At the r²SCAN with independent particles and HSE06's gap level, In$_2$GaSiS$_3$ in No. 164 shows a polarization anisotropy of the absorption onset of 1.37 eV, an electronic contribution to the relative permittivity at the independent-particle level of 7.20, a photovoltaic efficiency limit for an absorber thickness of 500 nm of 25.3 % and an α at λ = 589 nm of 2.02 per μm.
According to r²SCAN with independent particles and G0W0's gap, GeSi2O6 in C2 (gap: G0W0, wavelength: 589, thickness: 500) has a polarization anisotropy of the absorption onset of 0.53 eV, an α at λ = 589 nm of 0.00 per μm, a photovoltaic efficiency limit for an absorber thickness of 500 nm of 0.0 %, an electronic contribution to the relative permittivity at the independent-particle level of 2.32 and an Abbe number V$_d$ of 100.9.
According to r²SCAN with independent particles and HSE06's gap, CdZnSi2As4 in I-4 has a polarization anisotropy of the absorption onset of 0.12 eV, an electronic contribution to the relative permittivity at the independent-particle level of 10.44, a photovoltaic efficiency limit for an absorber thickness of 500 nm of 23.2 % and an α at λ = 589 nm of 2.51 per μm.
At the r²SCAN+rVV10 with independent particles and HSE06's gap level, Mo5Si3Te3Se7S6 in Pm (gap: HSE06, wavelength: 589, thickness: 500) shows a polarization anisotropy of the absorption onset of 0.94 eV, an α at λ = 589 nm of 9.11 per μm, a photovoltaic efficiency limit for an absorber thickness of 500 nm of 27.3 % and an electronic contribution to the relative permittivity at the independent-particle level of 8.78.